Simulation summary

gas-phase reaction SiF3(dmp) → SiF3 + dmp, dmp: 3-dimethylaminopropyl by a collision-limit estimate on PBE0-D3(BJ) (remark: not checked against measurements) => maximum possible log10 k∞ at 200 °C, k∞ in s⁻¹ -24.4, maximum possible log10 k∞ at 300 °C, k∞ in s⁻¹ -16.4, maximum possible log10 k∞ at 400 °C, k∞ in s⁻¹ -10.8
gas-phase reaction GaCl2(NH2) → GaCl(NH2) + Cl by a collision-limit estimate on r2SCAN-D4//PBE0-D3(BJ) (remark: not checked against measurements) => maximum possible log10 k∞ at 200 °C, k∞ in s⁻¹ -28.8, maximum possible log10 k∞ at 300 °C, k∞ in s⁻¹ -20.7, maximum possible log10 k∞ at 400 °C, k∞ in s⁻¹ -15.1
the gas-phase reaction GeMe3(OEt) → GeMe3 + OEt by a collision-limit estimate on ωB97M-V//PBE0-D3(BJ) (remark: not checked against measurements) => maximum possible log10 k∞ at 200 °C, k∞ in s⁻¹ -22.9, maximum possible log10 k∞ at 300 °C, k∞ in s⁻¹ -15.5, maximum possible log10 k∞ at 400 °C, k∞ in s⁻¹ -10.2
gas-phase reaction InMe2(SiH3) → InMe(SiH3) + Me by a collision-limit estimate on ωB97M-V//PBE0-D3(BJ) (remark: not checked against measurements) => maximum possible log10 k∞ at 200 °C, k∞ in s⁻¹ -11.9, maximum possible log10 k∞ at 300 °C, k∞ in s⁻¹ -6.8, maximum possible log10 k∞ at 400 °C, k∞ in s⁻¹ -3.2
gas-phase reaction [Y(SiMe3)3]2 → 2 Y(SiMe3)3 by a collision-limit estimate on PBE0-D3(BJ) (remark: not checked against measurements) => maximum possible log10 k∞ at 200 °C, k∞ in s⁻¹ -18.7, maximum possible log10 k∞ at 300 °C, k∞ in s⁻¹ -11.6, maximum possible log10 k∞ at 400 °C, k∞ in s⁻¹ -6.6
gas-phase reaction ZnEt → Zn + Et by a collision-limit estimate on CCSD(T)//PBE0-D3(BJ) (remark: not checked against measurements) => maximum possible log10 k∞ at 200 °C, k∞ in s⁻¹ 10.4, maximum possible log10 k∞ at 300 °C, k∞ in s⁻¹ 11.4, maximum possible log10 k∞ at 400 °C, k∞ in s⁻¹ 12.0
the gas-phase reaction [B(OH)3]2 → 2 B(OH)3 by a collision-limit estimate on ωB97M-V//PBE0-D3(BJ) (remark: not checked against measurements; the dimer is a loose pair) => maximum possible log10 k∞ at 200 °C, k∞ in s⁻¹ 12.9
the gas-phase reaction BMe(NMe2)2 → B(NMe2)2 + Me by a collision-limit estimate on ωB97M-V//PBE0-D3(BJ) (remark: not checked against measurements) => maximum possible log10 k∞ at 200 °C, k∞ in s⁻¹ -28.7, maximum possible log10 k∞ at 300 °C, k∞ in s⁻¹ -20.4, maximum possible log10 k∞ at 400 °C, k∞ in s⁻¹ -14.6
the gas-phase reaction Co(CO)2(NO)(N2) → Co(CO)(NO)(N2) + CO by a collision-limit estimate on ωB97M-V//PBE0-D3(BJ) (remark: not checked against measurements; the functionals disagree widely; spin-contaminated) => maximum possible log10 k∞ at 200 °C, k∞ in s⁻¹ 5.9, maximum possible log10 k∞ at 300 °C, k∞ in s⁻¹ 8.1, maximum possible log10 k∞ at 400 °C, k∞ in s⁻¹ 9.6
gas-phase reaction Ti(NMe2)2(OiPr)2 → Ti(NMe2)2(OiPr) + OiPr by a collision-limit estimate on ωB97M(2)//PBE0-D3(BJ) (remark: not checked against measurements) => maximum possible log10 k∞ at 200 °C, k∞ in s⁻¹ -28.1, maximum possible log10 k∞ at 300 °C, k∞ in s⁻¹ -19.6, maximum possible log10 k∞ at 400 °C, k∞ in s⁻¹ -13.6
gas-phase reaction YMeCl2 → YCl2 + Me by a collision-limit estimate on ωB97M(2)//PBE0-D3(BJ) (remark: not checked against measurements) => maximum possible log10 k∞ at 200 °C, k∞ in s⁻¹ -13.3, maximum possible log10 k∞ at 300 °C, k∞ in s⁻¹ -8.0, maximum possible log10 k∞ at 400 °C, k∞ in s⁻¹ -4.2
the gas-phase reaction Sn(CF3)Cl3 → SnCl3 + CF3 by a collision-limit estimate on ωB97M-V//PBE0-D3(BJ) (remark: not checked against measurements) => maximum possible log10 k∞ at 200 °C, k∞ in s⁻¹ -7.2, maximum possible log10 k∞ at 300 °C, k∞ in s⁻¹ -2.6, maximum possible log10 k∞ at 400 °C, k∞ in s⁻¹ 0.7
the gas-phase reaction LaBr3 → LaBr2 + Br by a collision-limit estimate on r2SCAN-D4//PBE0-D3(BJ) (remark: not checked against measurements) => maximum possible log10 k∞ at 200 °C, k∞ in s⁻¹ -33.4, maximum possible log10 k∞ at 300 °C, k∞ in s⁻¹ -24.6, maximum possible log10 k∞ at 400 °C, k∞ in s⁻¹ -18.5
gas-phase reaction ZnCl(OiPr) → ZnCl + OiPr by a collision-limit estimate on CCSD(T)//PBE0-D3(BJ) (remark: not checked against measurements) => maximum possible log10 k∞ at 200 °C, k∞ in s⁻¹ -22.9, maximum possible log10 k∞ at 300 °C, k∞ in s⁻¹ -15.7, maximum possible log10 k∞ at 400 °C, k∞ in s⁻¹ -10.6
gas-phase reaction Zn(acac)2 → Zn(acac) + acac, acac: acetylacetonato by a collision-limit estimate on ωB97M(2)//PBE0-D3(BJ) (remark: not checked against measurements) => maximum possible log10 k∞ at 200 °C, k∞ in s⁻¹ -25.1, maximum possible log10 k∞ at 300 °C, k∞ in s⁻¹ -17.0, maximum possible log10 k∞ at 400 °C, k∞ in s⁻¹ -11.3
gas-phase reaction Cu(hfac)(PMe3) → Cu(hfac) + PMe3, hfac: hexafluoroacetylacetonato by a collision-limit estimate on PBE0-D3(BJ) (remark: not checked against measurements) => maximum possible log10 k∞ at 200 °C, k∞ in s⁻¹ -4.1, maximum possible log10 k∞ at 300 °C, k∞ in s⁻¹ -0.3, maximum possible log10 k∞ at 400 °C, k∞ in s⁻¹ 2.5